First-principles data

We ran MACE-MPA-0 (machine-learned potential) on Sc<sub>2</sub>HfInC (space group P4/mmm) (+0.5% uniaxial strain along [110]) and found that its volume is 19 Å³/atom. We ran PET-MAD-S 1.6 (machine-learned potential) on Mg<sub>2</sub>Zn<sub>4</sub>S<sub>5</sub>Te (space group P3) and found that its volume is 22 Å³/atom.